Computed values

When single Pb atom on free-standing monolayer 1H-MoTe2 with a single Mo vacancy (at the transition state for passing through) is calculated with r²SCAN+rVV10, the vertical distance from the sheet midplane is 2.01 Å, the Bader charge of Pb is 0.53 e, the Hirshfeld spin moment of Pb is 0.07 μ_B, the total magnetisation is 0.0 μ_B, the closest Pb–Te distance is 2.75 Å and the distortion energy of the sheet is 1.96 eV.